## LaNiCuP<sub>2</sub> (I-4m2, no. 119)
r2SCAN results
volume-normalized absorption cross section of a small nanosphere in water (400–700 nm): 19 μm²/μm³
volume-normalized absorption cross section of a small nanosphere in water (700–1350 nm): 7.5 μm²/μm³

## CaAg<sub>6</sub>Au<sub>6</sub> (Immm, no. 71)
r2SCAN results
volume-normalized absorption cross section of a small nanosphere in water (400–700 nm): 36 μm²/μm³
volume-normalized absorption cross section of a small nanosphere in water (700–1350 nm): 2.8 μm²/μm³

## HfNb<sub>5</sub>C<sub>4</sub> (C2/m, no. 12)
r2SCAN results
volume-normalized absorption cross section of a small nanosphere in water (400–700 nm): 13 μm²/μm³
volume-normalized absorption cross section of a small nanosphere in water (700–1350 nm): 4.6 μm²/μm³

## NbZn (P4/mmm, no. 123)
r2SCAN results
volume-normalized absorption cross section of a small nanosphere in water (400–700 nm): 11 μm²/μm³
volume-normalized absorption cross section of a small nanosphere in water (700–1350 nm): 5.9 μm²/μm³

## MgNbZn6 (P4/mmm)
r2SCAN results
volume-normalized absorption cross section of a small nanosphere in water (400–700 nm): 10 μm²/μm³
volume-normalized absorption cross section of a small nanosphere in water (700–1350 nm): 4.4 μm²/μm³

## Y5BiTe5 (C2/m)
r2SCAN+rVV10 results
volume-normalized absorption cross section of a small nanosphere in water (400–700 nm): 7.9 μm²/μm³
volume-normalized absorption cross section of a small nanosphere in water (700–1350 nm): 15 μm²/μm³

## CaLaRhGe<sub>2</sub> (C2/m, no. 12)
r2SCAN results
volume-normalized absorption cross section of a small nanosphere in water (400–700 nm): 18 μm²/μm³
volume-normalized absorption cross section of a small nanosphere in water (700–1350 nm): 6.8 μm²/μm³

## SrZr<sub>2</sub>Pt<sub>2</sub> (I4/mmm, no. 139)
r2SCAN results
volume-normalized absorption cross section of a small nanosphere in water (400–700 nm): 19 μm²/μm³
volume-normalized absorption cross section of a small nanosphere in water (700–1350 nm): 8.3 μm²/μm³

## BaPtGe2 (Cmcm)
r2SCAN results
volume-normalized absorption cross section of a small nanosphere in water (400–700 nm): 17 μm²/μm³
volume-normalized absorption cross section of a small nanosphere in water (700–1350 nm): 8.5 μm²/μm³

## Mg<sub>4</sub>Ag<sub>3</sub>Al (P4/mmm, no. 123)
r2SCAN results
volume-normalized absorption cross section of a small nanosphere in water (400–700 nm): 8.6 μm²/μm³
volume-normalized absorption cross section of a small nanosphere in water (700–1350 nm): 2.5 μm²/μm³

## FeCoAl2 (P4/mmm)
r2SCAN results
volume-normalized absorption cross section of a small nanosphere in water (400–700 nm): 17 μm²/μm³
volume-normalized absorption cross section of a small nanosphere in water (700–1350 nm): 4.0 μm²/μm³

## CaAg<sub>2</sub>Al<sub>5</sub> (Immm, no. 71)
r2SCAN results
volume-normalized absorption cross section of a small nanosphere in water (400–700 nm): 9.2 μm²/μm³
volume-normalized absorption cross section of a small nanosphere in water (700–1350 nm): 4.4 μm²/μm³